At the ωB97M-V//ωB97X-D3(BJ) level, the gas-phase ligand exchange BBr3 + AlI3 → BBr2I + AlBrI2 shows an Eckart-barrier tunneling enhancement factor at the highest saddle point at 100 °C of 1, an Eckart-barrier tunneling enhancement factor at the highest saddle point at 200 °C of 1, an Eckart-barrier tunneling enhancement factor at the highest saddle point at 300 °C of 1 and an Eckart-barrier tunneling enhancement factor at the highest saddle point at 400 °C of 1.

At the r²SCAN on r²SCAN+rVV10 geometries level, a surface Ti atom (bonded to 5 O, and to O of the adsorbate; 1.3 Å below the adsorbate-free surface's top heavy atom; one of 2 alike) beside reacted hexafluoroacetylacetone (enol) (split into C5HF6O2 (on Ti) and H (on O)) on clean rutile TiO2(110) surface (0.87 nm⁻² coverage) (remark: other products may be lower) shows a net Bader charge of the titanium atom in the ground state of 2.34 e.

At the DD-PBE0 on HSE06 geometries level, Ni replacing Zr in baddeleyite (zirconium oxide) (charge -2, spin 1, about C1 symmetry, nucleus: Ni with 5 O at 1.98 to 2.27 Å, part of the defect and with the most spin) shows a Voronoi spin population of the atom of 1.745 electrons.

At the r²SCAN+rVV10 level, a short-circuited metal-insulator-metal stack of hexagonal wurtzite GaN(0001) with VO2-terminated SrVO3(001) on both sides (8 cation planes thick, cubic perovskite SrVO3 strained to fit the film, abrupt single-domain model, planes counted from the interface that the polarization points away from) (remark: not checked against measurements; an electrode reconstructed) shows an average Bader charge of the cations in cation plane 1 of 1.61 e, an average Bader charge of the cations in cation plane 2 of 1.62 e, an average Bader charge of the cations in cation plane 3 of 1.62 e, an average Bader charge of the cations in cation plane 4 of 1.62 e, an average Bader charge of the cations in cation plane 5 of 1.62 e and an average Bader charge of the cations in cation plane 6 of 1.62 e.

According to LC-ωPBE-D3(BJ)/SMD//B3LYP-D4, the aqueous cleavage of the In-N bond of In(OH)2(H2O)-NHIn(OH)2(H2O) (a cluster model of InN) by acid hydrolysis with H3O⁺ (3 further explicit waters, etchant at 1 mol/L, hydrolysis) (remark: this method missed its lab check; the change with temperature is unreliable; the metal has fewer neighbors than in many solids, so may react far more easily than its film; the metal may hold too few waters; ωB97M-V's barriers on metals are below measured ones; forms with a further bridge, which can be much lower, were left out) has a log10 of the pseudo-first-order Eyring rate constant per bond in s⁻¹ at 80 °C and 1 mol/L etchant of 0.6 and a log10 of the pseudo-first-order Eyring rate constant per bond in s⁻¹ at 160 °C and 1 mol/L etchant of 3.0.

At the TASK level, (V_O + N) near the interface of amorphous Al2O3 with overlying orthorhombic Hf0.5Zr0.5O2(100) (d_int = 0.0 Å (in a-Al2O3, from interface #1)) (remark: one site in one model; a metastable level in HSE06; the glass itself may hold the carrier; includes a wider rearrangement of the stack; the same calculation in HSE06 missed its lab check) shows a trap level E_t(+4/+3) referenced to E_V of orthorhombic Hf0.5Zr0.5O2 of 0.71 eV.

At the harmonic transition-state theory on optB88-vdW//rev-vdW-DF2 level, the ALD surface step RhCl(CO)2* + Al* → Rh(CO)2* + AlCl* on Rh(111) with 11.9 nm⁻² of preadsorbed Al (surface cell area 1.01 nm²) (remark: the same calculation in rev-vdW-DF2 missed its lab check on clean surfaces' barriers; a bond is so stretched that an adsorbate may be little more than its pieces; an adsorbed state may be short-lived; it may split as it lands; the surface itself rearranges; the layer rearranges into a higher form than its reference, and a lower one may exist; the search may have missed a lower arrangement of the layer; the barrier may be too low, as DFT didn't follow the whole path; no saddle, as the path falls straight to the products; may be too fast, as any rise to the separated fragments isn't counted) shows a log10 of the forward rate constant in s⁻¹ at 200 °C, per site at unit coverages of 10.6, a log10 of the forward rate constant in s⁻¹ at 300 °C, per site at unit coverages of 10.9 and a log10 of the forward rate constant in s⁻¹ at 400 °C, per site at unit coverages of 11.1.

According to r²SCAN-D4//ωB97X-D3(BJ), the gas-phase dissociative electron attachment e⁻ + As(SMe)3 → As(SMe)2 + SMe⁻ (remark: not checked against measurements) has a reaction threshold energy from thermochemistry at 0 K of 0.64 eV.

According to rev-vdW-DF2, HCN_ads → CH_ads + N_ads on aluminum-terminated NiAl(100) (remark: this method missed its lab check) has a forward barrier E_a,fwd, referenced to the adsorbed reactant of 1.35 eV and a transition-state energy relative to the gas-phase reactant of -1.10 eV.

At the r²SCAN+rVV10//rev-vdW-DF2 level, the reaction 13/2 [Al(N(CH3)2)3]2(g) + 12 Ti(CH3)Cl3(g) → Ti3Al(s) + 12 Al(N(CH3)2)2(CH3)(g) + 9 TiCl4(g) + 15 CH3NCH2(g) + 15/2 H2(g) (remark: this method missed its lab check, putting depositions too far uphill) shows a reaction energy (electronic) of 36.58 eV, a reaction free energy ΔG(T = 200 °C, p_i = 1 bar for each gas) of 13.99 eV, a reaction free energy ΔG(T = 300 °C, p_i = 1 bar for each gas) of 9.89 eV and a reaction free energy ΔG(T = 400 °C, p_i = 1 bar for each gas) of 5.81 eV.

According to HSE06, In_P in the vicinity of the Al2O3/InP(001) (In-terminated) interface (4.7 Å into the InP from interface 2, the lower cation-terminated (001) face of InP against Al2O3, at a site bonded to 4 In) (remark: one site in one model; this method missed its lab check) has a Fermi contact coupling of 115In at the atom carrying the most spin, charge state -1 of -80.8 MHz.

At the optB88-vdW//rev-vdW-DF2 level, SiCl4* dissociation to SiCl3* + Cl* on the (110) face of Si-terminated Mo3Si carrying 3.7 PF3 per nm² (surface cell area 1.35 nm²) (remark: the same calculation in rev-vdW-DF2 missed its lab check on clean surfaces' barriers; a lower path may have been missed; DFT didn't follow the whole path) shows a forward barrier E_a,fwd, referenced to the adsorbed reactant of 0.87 eV and a transition-state energy relative to the gas-phase reactant of 0.16 eV.

According to HSE06 on r²SCAN geometries, a Ga atom (bonded to 4 O; 3.56 Å from the defect) at interstitial H (charge -1; as a hydroxyl; nearest metals In at 2.5 Å, Zn at 2.7 Å, Zn at 2.7 Å, In at 3.6 Å and Ga at 3.6 Å) in reduced-density amorphous InGaZnO4 (ρ = 4.75 g cm⁻³) (remark: such values missed their lab check; a learned potential made the glass; metals trap two of the electrons, and in HSE06 such forms are almost never as stable as charge +1) has a nuclear quadrupole coupling constant C_Q of ⁷¹Ga of -10.7 MHz.

At the r2SCAN level, S-vacancy-assisted migration of S-site N in zinc blende ZnS (space group F-43m, #216) (path: the lowest for long-range travel, charge +1) (remark: not checked against measurements) shows a migration barrier of 2.80 eV, a volume of migration, defined as +∂E_m/∂p of 4.2 Å³, a rate of change of the diffusion barrier with equibiaxial tensile strain in the (001) plane, lowest value over orientations of -177 meV/%, a rate of change of the diffusion barrier with equibiaxial tensile strain in the (001) plane, highest value over orientations of 124 meV/%, a (∂E_m/∂ε)_min over orientations, uniaxial stress along [110], tension positive of -91 meV/% and a maximum strain derivative of the migration barrier over orientations, uniaxial stress along [110] (tensile strain positive) of 89 meV/%.

At the HSE06 level, a Si dangling bond (backed by three Si, a centre of the Pb family) near the interface of Si(110)/SiO2/HfO2 system (0.6 Å into the Si from interface 4, the lower (110) face of Si against SiO2, total charge 0, reaction: Si• + H2 → Si-H + H) (remark: one path at one site in one model; the released atom ends up bonded, not free; this method missed its lab check) shows a formation energy of the initial state from the neutral dangling bond and gas-phase H2 of 0.07 eV, an energy of the transition state with respect to the neutral dangling bond plus free H2 of 1.02 eV and a FS energy referenced to the separated reactants, neutral dangling bond and gas-phase H2 of 0.08 eV.

At the transition-state theory on HSE06-D3(BJ)//r²SCAN+rVV10 level, the etch step *OH + *OH → *O + H2O(g) (H2O forming from OH and a neighbouring OH; once the site has reacted with 2 HBr) on bare monoclinic WO3(001) (1.08 nm² cell) (remark: not checked against measurements; the initial surface may have a lower form) shows a log10 of the first-order rate constant k (s⁻¹) for crossing the barrier at 25 °C of 1.6, a log10 of the first-order rate constant k (s⁻¹) for crossing the barrier at 250 °C of 6.6 and a log10 of the first-order rate constant k (s⁻¹) for crossing the barrier at 600 °C of 9.3.